Computed values

[DFT (PBEsol)] Mg3Cd2Be2ZnS8 (space group P2): cell volume per atom = 20.2 Å3/atom
[MACE-MPA-0 (machine-learned potential)] LaScTa2O8 (space group Cm) (remark: doubtful: the cell and its end members may not have kept one structure): E_mix (ref. LaTaO4 and ScTaO4, both Cmc21) = 10.17 meV/atom